First-principles data

| crystal | space group | case | theory | remark | workfunction [eV] |
|---|---|---|---|---|---|
| Sc4RhGa3 | P4/mmm | (110)-oriented surface, 11.6 Å slab | r2SCAN+SOC | - | 4.0 |
| HgIrCl6 | C2 | freestanding sheet, 1-layer-thick film | BEEF-vdW | - | 7.2 |
| CaLa2Pd | Pnma | (100)-oriented surface, 11.1 Å slab | DFT-HSE06 | - | 2.7 |
| SrZnGa | Imm2 | (100)-oriented surface, 9.2 Å slab | BEEF-vdW | - | 3.5 |
| BaMnPF | P4/nmm | (100)-oriented surface, 3.9 Å slab | DFT-HSE06 | - | 2.7 |
| Hf5Zn | P4/mmm | (110) surface, 6.7 Å film | DFT (LDA) | doubtful | 3.7 |
| Ti3Cr2N5 | Immm | (001)-oriented surface, 21.9 Å slab | DFT-r2SCAN | - | 3.4 |
| Y3Co | Pnma | (100)-oriented surface, 10.3 Å slab | DFT-HSE06 | - | 2.7 |
| La2NiAu2 | C2/m | (001)-oriented surface, 10.5 Å slab | DFT-PBEsol | - | 3.0 |
| FeB-type ZrGe | - | (001)-oriented surface, 10.7 Å slab | HSEsol | - | 3.8 |
| CaNiCN | P4/nmm | (100)-oriented surface, 5.1 Å slab | r2SCAN+rVV10 | - | 3.1 |
| NiAu5Cu6 | Cmmm | (010) surface, 5.8 Å film | DFT-r2SCAN | - | 4.8 |
| AuCu2Sn4 | - | (0001)-oriented slab, film thickness ~9 Å, plane indexed on the ordered lattice | DFT-PBEsol | - | 4.4 |
| SrRh2O6 | P-31m | (11-20)-oriented surface, 10.4 Å slab | DFT-PBEsol | doubtful | 5.7 |
| Nb5Mo4Al | P4/mmm | (110) surface, 9.1 Å film | DFT-r2SCAN | - | 4.6 |
| ScMnGe | I4/mmm | (001)-oriented surface, 6.7 Å slab | mBEEF | - | 3.3 |
| Hf2NiSi2 | C2/m | (010)-oriented surface, 7.7 Å slab | DFT-HSE06 | - | 4.3 |
| Ti2VSi2Ge | Cmmm | (100) surface, 10.6 Å film | DFT-PBEsol | - | 4.1 |
| LaNiGe2 | Pnma | (010)-oriented surface, 10.5 Å slab | DFT-PBEsol | - | 3.8 |
| Co4Ni5 | I4/mmm | (100)-oriented surface, 14.7 Å slab | DFT (LDA) | - | 4.6 |
| BaCu2In | R-3m | (11-20) surface, 4.5 Å film | DFT-r2SCAN | - | 3.0 |
| Zr3PtPd2Zn3 | P-62m | (10-10) surface, 18.5 Å film | DFT-r2SCAN | - | 3.9 |
| Au8Ga2Sb | C2/m | (110)-oriented surface, 11.2 Å slab | rev-vdW-DF2 | doubtful: the cells may differ in a second way, such as a distortion that only some of them made, so their differences needn't come from the stated change | 4.9 |
| Mg3Y3Rh2Zn | P-62m | (10-10)-oriented surface, 6.4 Å slab | DFT-PBEsol | - | 3.2 |
| In5Al | Cmmm | (010)-oriented surface, 13.2 Å slab | DFT-PBEsol | - | 4.2 |
| TiZn6 | R-3m | (0001)-oriented surface, 13.8 Å slab | DFT-PBEsol | - | 4.0 |
| Hf2Pt2GaBi | I-42d | (110) surface, 8.9 Å film | DFT-r2SCAN | - | 4.1 |
| Ba2Cu4Zn5 | C2/m | (100) surface, 5.1 Å film | optPBE-vdW | - | 2.5 |
| Sc5GeSe5 | C2/m | (100)-oriented surface, 17.1 Å slab | DFT-PBEsol | - | 3.8 |
| ordered PbS0.25Se0.75 | C2/m | (010)-oriented surface, 10.7 Å slab | DFT (LDA) | - | 4.6 |
| CaIn2Bi2 | P63/mmc | (0001)-oriented surface, 9.2 Å slab | r2SCAN+D3(BJ) | - | 4.1 |
| Ru3Co2Ni2 | Cm | (010) surface, 5.1 Å film | DFT-r2SCAN | doubtful | 4.4 |